DFT results

According to r2SCAN+D3(BJ), W2S2SeTe [P3m1] (-1% biaxial strain in the (0001) plane) has a strain normal to the (0001) plane of 0.392 %.
According to SOGGA, C₁₆H₄₈Ge₄Tl₂P₂ [P1̄] (remark: doubtful) has a hole mass (harmonic mean over directions) of 8.651 m_e.
According to GGA-PBEsol, Ga2NP [Cm] has a formation energy of -0.3 eV/atom.
At the LDA level, NbNiCo₂ [P4/mmm] shows a density of states within about 0.2 eV of the Fermi level of 0.921 states/eV per atom, a mean Fermi velocity of 2.116 10⁵ m/s, a spin polarisation near the Fermi level of -20.80 % and a largest spin moment on one atom of 0.249 μB.
According to r²SCAN, KHf₂PbO₆ [C2/c] (remark: doubtful) has a formation energy of -2.7 eV/atom.
At the GGA-PBEsol level, NbCr₂MnO₈ [Cm] shows a density of states within about 0.4 eV of the Fermi level of 0.292 states/eV per atom, a spin polarisation near the Fermi level of 61.48 % and a largest spin moment on one atom of 2.755 μB.
At the r²SCAN level, ScMn₂Al₅ [I4/mmm] (+1.6% equibiaxial strain in (001)) shows a magnetic moment of 0.0 μB/atom.
At the GGA-PBEsol level, SiSn [P4122] shows a computed band gap of 0.0 eV.
According to MACE-MPA-0 (machine-learned potential), Ge₇S₂Se₂Te₃ [R3̄m] has a formation energy of -0.1 eV/atom.
According to r²SCAN, Ge5Si7C4 [Pm] (+1% uniaxial strain along [001]) has a longest distance from Ge to its first shell of neighbours of 2.399 Å and a mean transverse strain of -0.236 %.
According to GGA-PBEsol, ordered Sr₂Zn₀.₅Cd₀.₅Si₂OS₆ [P4̄] (uniaxially strained by +3% along [100], zero transverse strain) has an energy relative to the unstrained cell of 4.905 meV/atom and a uniaxial stress, positive in tension of 2.310 GPa.
According to GGA-PBEsol, Nb₂MnFeIr₂Al₂ [P4̄m2] has a magnetic moment of 0.1 μB/atom.
According to HSE, LaNi [Cmcm] has a density of states within about 0.2 eV of the Fermi level of 0.621 states/eV per atom and a mean Fermi velocity of 5.220 10⁵ m/s.
According to GGA-PBEsol, Sc₄RuAg₃ [P4/mmm] has a volume of 18 Å³/atom.
At the HSE level, ordered Ba₀.₅Sr₀.₅GaF₅ [C2] shows a formation energy of -3.4 eV/atom.
At the MACE-MPA-0+D3(BJ) (machine-learned potential) level, Ga₂STe₂ [C2/m] (strained +1.2% in shear between [001] and [010]) shows an energy relative to the unstrained cell of 0.120 meV/atom and a shear stress of 0.107 GPa.
According to r²SCAN, Co₃Pt [I4/mmm] has a density of states within about 0.2 eV of the Fermi level of 0.887 states/eV per atom, a spin polarisation near the Fermi level of -69.68 % and a largest spin moment on one atom of 2.008 μB.
At the GGA-PBEsol level, CaZn₂O₃ [Immm] (under 20 GPa pressure) shows a volume of 10 Å³/atom.
At the r²SCAN level, Fe₄CoBi₄ [I4/m] (lattice parameters set to Fe₄CoSb₄ values) shows a density of states within about 0.2 eV of the Fermi level of 0.431 states/eV per atom, a spin polarisation near the Fermi level of -1.83 % and a largest spin moment on one atom of 2.778 μB.
At the MACE-MPA-0 (machine-learned potential) level, Ca₃ScNSb₂ [Immm] shows a volume of 25 Å³/atom.
According to EAM (force field), NiAu₂ [Cmmm] (Cmmm atomic arrangement) (remark: doubtful: it relaxed to a cell whose proportions differ from the given one's by over 8%) has a transverse speed of sound in a polycrystal of 1.516 km/s and an elastic Debye temperature of 206.2 K.
According to HSE12s, LuInH4F2 [I4/mmm] has a computed band gap of 3.3 eV.
According to SevenNet-0 (machine-learned potential), LiSc₂NbO₆ [P2₁/c] has a lowest optical phonon at the zone centre (negative if imaginary) of -55.09 cm⁻¹.
At the GGA-PBEsol level, SrCuMnGe₂ [I4̄m2] (remark: without LO-TO splitting) shows a highest zone-center phonon of 248 cm-1.